## tetragonal Y2MgPd2 (P4/mbm)
r²SCAN results
calculated bandgap: 0.00 eV

## Nb3Ga2 (P4/mbm)
linear response in r2SCAN results
electron-phonon mass enhancement parameter λ: 0.22